First-principles data

Within r2SCAN+rVV10, tetragonal CaLa2Sb2 [I4/mmm] is found to have a net magnetization of 0.0 Bohr magnetons per atom.
Within hybrid DFT (HSE06), rhombohedral Y2CTe [R-3m] is found to have a net magnetization of 0.0 Bohr magnetons per atom.
Within DFT (r2SCAN), cubic Cu6SnWSe8 [F-43m] is found to have a net magnetization of 0.0 Bohr magnetons per atom.
hexagonal TiAl3C3 [P63/mmc] was studied in DFT (r2SCAN), where its net magnetization equals 0.0 Bohr magnetons per atom.
trigonal Hf6CN2 [P-31m] was studied in DFT (r2SCAN), where its net magnetization equals 0.1 Bohr magnetons per atom.
monoclinic TaNb4C4 [C2/m] was studied in r2SCAN+rVV10, where its net magnetization equals 0.0 Bohr magnetons per atom.
Within r2SCAN+rVV10, BaPd2As2 [P4/mmm] is found to have a net magnetization of 0.0 Bohr magnetons per atom.
Within DFT (r2SCAN), monoclinic Co7Pt3 [C2/m] is found to have a net magnetization of 1.5 Bohr magnetons per atom.
Within HSE06+D3, CdZnPb2As4 [I-4] is found to have a net magnetization of 0.0 Bohr magnetons per atom.
Ba5Bi3O11 [Amm2] was studied in DFT (r2SCAN), where its net magnetization equals 0.0 Bohr magnetons per atom.
monoclinic K4(C4H4O6)2·H2O [C2] was studied in r2SCAN+rVV10, where its net magnetization equals 0.0 Bohr magnetons per atom.
Within DFT (r2SCAN), tetragonal YbCuAs2 [P4/nmm] (remark: the magnetic order is undecided) is found to have a net magnetization of 0.0 Bohr magnetons per atom.
Within DFT (r2SCAN), orthorhombic Sc3Co2Ge3 [Cmcm] is found to have a net magnetization of 0.0 Bohr magnetons per atom.
La3Pd5 [Cmcm] was studied in DFT (r2SCAN), where its net magnetization equals 0.0 Bohr magnetons per atom.
tetragonal Cu2SeBr [I-42d] was studied in hybrid DFT (HSE06), where its net magnetization equals 0.2 Bohr magnetons per atom.
monoclinic Ba5Nb2O9(O2) [C2/c] was studied in hybrid DFT (HSE06), where its net magnetization equals 0.0 Bohr magnetons per atom.